r2SCAN gives KZnP (#194) an E<sub>form</sub> of -0.59 eV atom⁻¹. Experimentally, MgTe (wurtzite, P63mc) has a formation enthalpy of -209.3 kJ/mol, or -1.085 eV/atom (298 K). SCAN+rVV10 gives MgTe (Pmmn) (remark: doubtful: it includes the strain energy of another functional's geometry) an E<sub>form</sub> of -0.89 eV atom⁻¹. MACE-MPA-0 (machine-learned potential) gives calcite-type indium orthoborate an E<sub>form</sub> of -2.21 eV atom⁻¹. HSE06 predicts that NbRu<sub>2</sub>RhAl<sub>2</sub> (#99) (remark: doubtful: it includes the strain energy of another functional's geometry) has an E<sub>form</sub> of -0.88 eV atom⁻¹. LDA gives Pd7Al3 (C2/m) (remark: doubtful: it includes the strain energy of another functional's geometry) an E<sub>form</sub> of -0.76 eV atom⁻¹. r2SCAN-L predicts that CaCuIn (#189) (remark: doubtful: it includes the strain energy of another functional's geometry) has an E<sub>form</sub> of -0.32 eV atom⁻¹. PBEsol predicts that La3SiC2O9F3 (Amm2) has an E<sub>form</sub> of -2.90 eV atom⁻¹. PBEsol predicts that BaYPd<sub>2</sub>Ga<sub>2</sub> (#164) has an E<sub>form</sub> of -0.76 eV atom⁻¹.